Mg2FeTi3N6 (Imma)
functional: r2SCAN
bulk modulus K: 225 GPa

Na2Si5O11 (Cmc21, no. 36)
functional: r2SCAN
bulk modulus K: 51 GPa

TiGeAs (P4/nmm, no. 129)
functional: r2SCAN
bulk modulus K: 122 GPa

Pt2Bi3 (R-3c, no. 167)
functional: r2SCAN
bulk modulus K: 84 GPa

LaBiMgGeO6 (R3, no. 146)
functional: r²SCAN+U
bulk modulus K: 142 GPa

Ba7YF17 (F-43m, no. 216)
functional: r2SCAN
bulk modulus K: 68 GPa

U4Zr5C9 (I4/mmm)
functional: PBEsol
bulk modulus K: 223 GPa

Nb20Co3Pt6Al (P2/m)
functional: r2SCAN
bulk modulus K: 209 GPa

CaLaAsTe (P4/mmm, no. 123)
functional: PBEsol
bulk modulus K: 55 GPa

Cd4Al6O13 (I-43m, no. 217)
functional: r2SCAN
bulk modulus K: 115 GPa

BiIn2O2F5 (Cmc21, no. 36)
functional: r²SCAN+rVV10
bulk modulus K: 117 GPa

o'-P2O5 (Pnma, no. 62)
functional: r2SCAN
bulk modulus K: 45 GPa
measured: P2O5 (amorphous): bulk modulus = 24.8 GPa (293 K)